compound, symmetry, functional, remark, E_form [eV per atom]
tetragonal SrPbTi2O6, "P4mm, #99", r2SCAN, doubtful: it includes the strain energy of another functional's geometry, -3.03
rhombohedral PbSiGe2, "R3m, #160", PBEsol, doubtful: it includes the strain energy of another functional's geometry, 0.25
orthorhombic TaMoIrCo5, "Amm2, #38", LDA, doubtful: it includes the strain energy of another functional's geometry, -0.25
orthorhombic Al3PNSb, "Imm2, #44", MACE-MPA-0 (machine-learned potential), doubtful: it relaxed to a cell whose proportions differ from the given one's by over 8%, -0.47
orthorhombic KBiZr2O6, "Amm2, #38", SevenNet-l3i5 (machine-learned potential), -, -2.56
tetragonal RhCoPtAl3, "P4mm, #99", PET-OMat-S (machine-learned potential), -, -0.86
monoclinic Al4TeSe2S, "Cm, #8", PBE, -, -0.41
orthorhombic PtPdSi, "Amm2, #38", PET-MAD-S 1.6 (machine-learned potential), -, -0.70
tetragonal Sr3HfMn2O9, "P4mm, #99", r2SCAN+rVV10, doubtful: it includes the strain energy of another functional's geometry, -3.03
tetragonal Na4IrO4, "I4/m, #87", PBE, -, -1.28
orthorhombic Ta3Nb3Pb2, "Pmm2, #25", TPSS, doubtful: it includes the strain energy of another functional's geometry, 0.19
rhombohedral HfZr3C3N, "R3m, #160", PBEsol, -, -1.24